Calculated properties

Al4P3As (R3m, No. 160), neutral aluminum vacancy (V_Al) (site 1 of 4), 32-atom cell by PBE → average outward relaxation of the first-neighbor shell around the defect 0.010 Å, maximum host-atom displacement 0.334 Å
TiSiC2 (R3m), neutral C-on-Ti antisite, 64-atom cell by PBEsol → average outward relaxation of the first-neighbor shell around the defect -0.359 Å, maximum host-atom displacement 0.361 Å
GaAlB4N6 (Pm, No. 6), neutral nitrogen vacancy (V_N) (site 3 of 6), 24-atom cell by r2SCAN (remark: doubtful: the result may have an error that comes from the set-up or the analysis) → average outward relaxation of the first-neighbor shell around the defect 0.124 Å
TaHfS2Se2 (Pm, No. 6), neutral sulfur vacancy (V_S) (next to 1 Hf and 2 Ta), 24-atom cell by PBE+D3(BJ) → average outward relaxation of the first-neighbor shell around the defect 0.413 Å, maximum host-atom displacement 0.448 Å
MoTaS3Se (P3m1, No. 156), neutral molybdenum on the selenium site (Mo_Se), 24-atom cell by rev-vdW-DF2 → average outward relaxation of the first-neighbor shell around the defect -0.188 Å, maximum host-atom displacement 0.241 Å
La2Pt3Pd3 (P-4m2), neutral Pd vacancy (next to 4 La, 4 Pd and 4 Pt), 32-atom cell by LDA → average outward relaxation of the first-neighbor shell around the defect -0.016 Å, maximum host-atom displacement 0.083 Å
MnAs2O6 (P-31m), neutral As vacancy, 27-atom cell by PBE → average outward relaxation of the first-neighbor shell around the defect 0.120 Å, maximum host-atom displacement 0.496 Å
In9Co2K (P6/mmm, No. 191), neutral indium vacancy (V_In) (2-fold site), 24-atom cell by PBE → average outward relaxation of the first-neighbor shell around the defect 0.077 Å, maximum host-atom displacement 0.169 Å